DFT results

| Formula | Case | Functional | Remark | Reverse activation barrier from the separately adsorbed products [eV] |
|---|---|---|---|---|
| reaction Si2H6* → 2 SiH3* on Si-terminated PtSi(011) (axes b < a < c) precovered with 15.8 Si per nm² | periodic surface cell of 1.58 square nanometres | optB88-vdW//rev-vdW-DF2 | the same calculation in rev-vdW-DF2 missed its lab check on clean surfaces' barriers; the surface itself rearranges; the layer rearranges into a lower form than its reference; the search may have missed a lower arrangement of the layer | 2.71 |